Calculated properties

Formula  Symmetry  System  Method  Work function φ [eV]
Mo5Al3  I4/mcm  (001) surface, 11.1 Å film  vdW-DF3-opt2  4.64
RuIrO<sub>4</sub>  I4<sub>1</sub>md, No. 109  (110) surface, slab thickness = 11.2 Å  optB86b-vdW  6.01